Al on Si's site next to Al on Si's site in HfSiO4 [I41/amd] was studied in PBE0, where its (-2/0) defect level above the top of the valence band equals 1.58 eV.